Calculations on a Ga atom (bonded to 5 O at 1.90 to 2.00 Å) in glassy InGaZnO4 (pristine, quenched model 2) with r2SCAN (remark: such values missed their lab check; a learned potential made the glass; the sign means little, as η is near 1) yield a ⁷¹Ga C_Q of 10.2 MHz and an EFG asymmetry parameter η of 0.95.